Simulation summary

We ran r2SCAN+rVV10 on BaSr2S3 (space group Immm, no. 71) and found that its Ba RMS displacement per axis at 298 K is 0.093 Å, its Sr RMS displacement per axis at 298 K is 0.095 Å and its S RMS displacement per axis at 298 K is 0.098 Å.

When A-site-ordered perovskite LaCu3Ru4O12 is calculated with DFT-r2SCAN, the La RMS displacement per axis at 298 K is 0.067 Å, the Cu RMS displacement per axis at 298 K is 0.064 Å, the Ru RMS displacement per axis at 298 K is 0.052 Å and the O RMS displacement per axis at 298 K is 0.076 Å.

We ran DFT-r2SCAN on PrRhSn (space group P-62m, no. 189) and found that its Pr RMS displacement per axis at 298 K is 0.087 Å, its Rh RMS displacement per axis at 298 K is 0.090 Å and its Sn RMS displacement per axis at 298 K is 0.082 Å.

We ran DFT-r2SCAN on ordered Sn0.25Ge0.25Si0.5 (space group I-42d, no. 122) and found that its Sn RMS displacement per axis at 298 K is 0.087 Å, its Ge RMS displacement per axis at 298 K is 0.084 Å and its Si RMS displacement per axis at 298 K is 0.087 Å.

We ran DFT-r2SCAN on Sr2ZnCoO2Se2 (space group P3m1, no. 156) and found that its Sr RMS displacement per axis at 298 K is 0.098 Å, its Zn RMS displacement per axis at 298 K is 0.108 Å, its Co RMS displacement per axis at 298 K is 0.097 Å, its O RMS displacement per axis at 298 K is 0.100 Å and its Se RMS displacement per axis at 298 K is 0.094 Å.

We ran DFT-r2SCAN on KSbO3 (space group R-3) and found that its K RMS displacement per axis at 298 K is 0.113 Å, its Sb RMS displacement per axis at 298 K is 0.072 Å and its O RMS displacement per axis at 298 K is 0.094 Å.

We ran DFT-r2SCAN on D022 VNi3 (space group I4/mmm) and found that its V RMS displacement per axis at 298 K is 0.061 Å and its Ni RMS displacement per axis at 298 K is 0.063 Å.

We ran DFT-r2SCAN on CsSO3F (space group P21/c) and found that its Cs RMS displacement per axis at 298 K is 0.163 Å, its S RMS displacement per axis at 298 K is 0.156 Å, its O RMS displacement per axis at 298 K is 0.213 Å and its F RMS displacement per axis at 298 K is 0.240 Å.

We ran r2SCAN+U on NiSiO3 (space group C2/c, no. 15) and found that its Ni RMS displacement per axis at 298 K is 0.072 Å, its Si RMS displacement per axis at 298 K is 0.064 Å and its O RMS displacement per axis at 298 K is 0.084 Å.

When Sc9In3N2 (space group P-3m1) is calculated with DFT-r2SCAN, the Sc RMS displacement per axis at 298 K is 0.081 Å, the In RMS displacement per axis at 298 K is 0.079 Å and the N RMS displacement per axis at 298 K is 0.075 Å.

When ScInO3 (space group R-3, no. 148) is calculated with DFT-r2SCAN, the Sc RMS displacement per axis at 298 K is 0.065 Å, the In RMS displacement per axis at 298 K is 0.063 Å and the O RMS displacement per axis at 298 K is 0.074 Å.

We ran DFT-r2SCAN on Al4TiO8 (space group C2/m, no. 12) and found that its Al RMS displacement per axis at 298 K is 0.059 Å, its Ti RMS displacement per axis at 298 K is 0.066 Å and its O RMS displacement per axis at 298 K is 0.067 Å.

We ran r2SCAN+U on Li8CoO6 (space group P6_3cm, no. 185) and found that its Li RMS displacement per axis at 298 K is 0.105 Å, its Co RMS displacement per axis at 298 K is 0.069 Å and its O RMS displacement per axis at 298 K is 0.083 Å.

When Ag2BiAlS4 (space group Pmn2_1, no. 31) is calculated with DFT-r2SCAN, the Ag RMS displacement per axis at 298 K is 0.187 Å, the Bi RMS displacement per axis at 298 K is 0.147 Å, the Al RMS displacement per axis at 298 K is 0.125 Å and the S RMS displacement per axis at 298 K is 0.141 Å.

We ran r2SCAN+rVV10 on Mn2HfSe6 (space group C2/m, no. 12) and found that its Mn RMS displacement per axis at 298 K is 0.095 Å, its Hf RMS displacement per axis at 298 K is 0.103 Å and its Se RMS displacement per axis at 298 K is 0.098 Å.

We ran DFT-r2SCAN on EuCuTeO6 (space group P-31c, no. 163) and found that its Eu RMS displacement per axis at 298 K is 0.074 Å, its Cu RMS displacement per axis at 298 K is 0.066 Å, its Te RMS displacement per axis at 298 K is 0.060 Å and its O RMS displacement per axis at 298 K is 0.084 Å.

We ran DFT-r2SCAN on BaCuTiS3 (space group Cmcm, no. 63) and found that its Ba RMS displacement per axis at 298 K is 0.097 Å, its Cu RMS displacement per axis at 298 K is 0.101 Å, its Ti RMS displacement per axis at 298 K is 0.090 Å and its S RMS displacement per axis at 298 K is 0.085 Å.

We ran DFT-r2SCAN on SrCaSn (space group Pnma, no. 62) and found that its Sr RMS displacement per axis at 298 K is 0.122 Å, its Ca RMS displacement per axis at 298 K is 0.113 Å and its Sn RMS displacement per axis at 298 K is 0.107 Å.

We ran DFT-r2SCAN on Fe2TiSi (space group Fm-3m) and found that its Fe RMS displacement per axis at 298 K is 0.050 Å, its Ti RMS displacement per axis at 298 K is 0.051 Å and its Si RMS displacement per axis at 298 K is 0.057 Å.

We ran DFT-r2SCAN on YBiO3 (space group R-3) and found that its Y RMS displacement per axis at 298 K is 0.077 Å, its Bi RMS displacement per axis at 298 K is 0.087 Å and its O RMS displacement per axis at 298 K is 0.099 Å.

We ran DFT-r2SCAN on GdCuS2 (space group P2_1/c, no. 14) and found that its Gd RMS displacement per axis at 298 K is 0.083 Å, its Cu RMS displacement per axis at 298 K is 0.117 Å and its S RMS displacement per axis at 298 K is 0.084 Å.

When MgBeSe2 (space group I-42d, no. 122) is calculated with DFT-r2SCAN, the Mg RMS displacement per axis at 298 K is 0.108 Å, the Be RMS displacement per axis at 298 K is 0.103 Å and the Se RMS displacement per axis at 298 K is 0.092 Å.

When Mn3Fe2Si3 (space group P6_3/mcm, no. 193) is calculated with DFT-r2SCAN, the Mn RMS displacement per axis at 298 K is 0.073 Å, the Fe RMS displacement per axis at 298 K is 0.061 Å and the Si RMS displacement per axis at 298 K is 0.067 Å.

We ran r2SCAN+rVV10 on C6H12Li2O12S2 (space group P-1) and found that its Li RMS displacement per axis at 298 K is 0.147 Å, its H RMS displacement per axis at 298 K is 0.187 Å, its C RMS displacement per axis at 298 K is 0.110 Å, its O RMS displacement per axis at 298 K is 0.137 Å and its S RMS displacement per axis at 298 K is 0.107 Å.

When Ca2ThSi8O20 (space group I422, no. 97) is calculated with DFT-r2SCAN, the Ca RMS displacement per axis at 298 K is 0.095 Å, the Th RMS displacement per axis at 298 K is 0.064 Å, the Si RMS displacement per axis at 298 K is 0.073 Å and the O RMS displacement per axis at 298 K is 0.115 Å.

When SrCuO2(O2) (space group P-1, no. 2) is calculated with DFT-r2SCAN, the Sr RMS displacement per axis at 298 K is 0.098 Å, the Cu RMS displacement per axis at 298 K is 0.092 Å and the O RMS displacement per axis at 298 K is 0.113 Å.

We ran DFT-r2SCAN on CdSO4 (space group Cmcm, no. 63) and found that its Cd RMS displacement per axis at 298 K is 0.108 Å, its S RMS displacement per axis at 298 K is 0.089 Å and its O RMS displacement per axis at 298 K is 0.122 Å.

When Ti3AlC4 (space group Pm-3m, no. 221) is calculated with DFT-r2SCAN, the Ti RMS displacement per axis at 298 K is 0.053 Å, the Al RMS displacement per axis at 298 K is 0.068 Å and the C RMS displacement per axis at 298 K is 0.059 Å.

When SnP3 (space group R-3m, no. 166) is calculated with DFT-r2SCAN, the Sn RMS displacement per axis at 298 K is 0.094 Å and the P RMS displacement per axis at 298 K is 0.096 Å.

We ran r2SCAN+U+rVV10 on NiGa2Cl8 (space group C2/c, no. 15) and found that its Ni RMS displacement per axis at 298 K is 0.140 Å, its Ga RMS displacement per axis at 298 K is 0.144 Å and its Cl RMS displacement per axis at 298 K is 0.161 Å.

When ZnF3 (space group R-3c, no. 167) is calculated with DFT-r2SCAN, the Zn RMS displacement per axis at 298 K is 0.082 Å and the F RMS displacement per axis at 298 K is 0.119 Å.

When chalcopyrite CdGeAs2 (space group I-42d) is calculated with r2SCAN+rVV10, the Cd RMS displacement per axis at 298 K is 0.129 Å, the Ge RMS displacement per axis at 298 K is 0.097 Å and the As RMS displacement per axis at 298 K is 0.103 Å.